Simulation summary

- Mn₂YB₂(100) surface (#139), 6.9 Å thick layer: DFT-PBEsol average DOS within approximately ±0.2 eV of the Fermi level 0.905 states/eV per atom, spin polarisation of the electronic states near the Fermi level -8.17 %, maximum site-projected spin moment 2.668 μB
- Pd₁₃Rh₂(100) surface (#2), 9.0 Å thick layer: DFT (r2SCAN) average DOS within approximately ±0.2 eV of the Fermi level 1.159 states/eV per atom, spin polarisation of the electronic states near the Fermi level -49.05 %
- VO(100) surface (#129), 12.6 Å thick layer: DFT (r2SCAN) average DOS within approximately ±0.2 eV of the Fermi level 0.427 states/eV per atom
- Cu₂PdSc₂(100) surface (#127), 13.7 Å thick layer: HSEsol average DOS within approximately ±0.2 eV of the Fermi level 0.529 states/eV per atom
- Ga-III(110) surface (#139), 6.0 Å thick layer: DFT-PBEsol (remark: doubtful) average DOS within approximately ±0.2 eV of the Fermi level 0.441 states/eV per atom
- PdPtCoV(100) surface (#119), 3.7 Å thick layer: DFT (r2SCAN) (remark: doubtful) average DOS within approximately ±0.2 eV of the Fermi level 0.793 states/eV per atom, spin polarisation of the electronic states near the Fermi level 24.36 %, maximum site-projected spin moment 1.807 μB
- Zn₆Ag₃Au₂(001) surface (#12), 10.0 Å thick layer: DFT-PBEsol (remark: doubtful) average DOS within approximately ±0.2 eV of the Fermi level 0.305 states/eV per atom
- Ba2Cu2BiS5 (C2/m), (010) surface, 6.0 Å film: hybrid DFT (HSE06) average DOS within approximately ±0.2 eV of the Fermi level 0.421 states/eV per atom
- Sn₃Y₅(100) surface (#140), 11.9 Å thick layer: DFT-PBEsol average DOS within approximately ±0.2 eV of the Fermi level 1.148 states/eV per atom
- CuV₅(010) surface (#65), 18.0 Å thick layer: DFT (LDA) average DOS within approximately ±0.2 eV of the Fermi level 1.437 states/eV per atom
- Ni3Sn2Sb (Cmcm), (100) surface, 17.7 Å film: DFT-PBEsol average DOS within approximately ±0.2 eV of the Fermi level 0.546 states/eV per atom
- ScPd (Cmcm), (001) surface, 8.9 Å film: DFT (r2SCAN) average DOS within approximately ±0.2 eV of the Fermi level 0.874 states/eV per atom
- CuPdHfSi₂(100) surface (#119), 5.6 Å thick layer: r2SCAN+D3(BJ)-ATM+SOC average DOS within approximately ±0.2 eV of the Fermi level 0.688 states/eV per atom
- BaGa (P63/mmc), (11-20) surface, 11.2 Å film: DFT-PBEsol average DOS within approximately ±0.2 eV of the Fermi level 0.946 states/eV per atom
- Al₅AgW₂Ti(010) surface (#42), 20.2 Å thick layer: SG4 average DOS within approximately ±0.2 eV of the Fermi level 0.710 states/eV per atom
- Nb2Mo (I4/mmm): DFT-PBEsol average DOS within approximately ±0.2 eV of the Fermi level 0.884 states/eV per atom, Fermi velocity averaged over the Fermi surface 5.510 10⁵ m/s